Computed values

Crystal, Symmetry, Case, Functional, Remark, Formation enthalpy [eV]
CuInS2, R3m, "neutral copper on the indium site (Cu_In), 28-atom cell, from the pure elements", WC, doubtful: it includes the strain energy of another functional's geometry, 0.30
Cd3SeTe2, Cm, "neutral cadmium vacancy defect (Vac_Cd) (site 4 of 6), 36-atom cell, from the pure elements", r2SCAN+rVV10, doubtful, 3.05